Simulation summary

According to B3LYP-D4/C-PCM, the third transition state along the aqueous fluorine anion (F⁻) etching pathway of SiGeSn, modeled as Si-Sn bond cleavage in the SiH2(OH)-SnH3 cluster (3 further explicit waters, etchant at 1 mol/L, associative path; at this point: H transfer) has a Si–Sn distance to the leaving group of 4.307 Å and an imaginary frequency magnitude of 1210 cm⁻¹.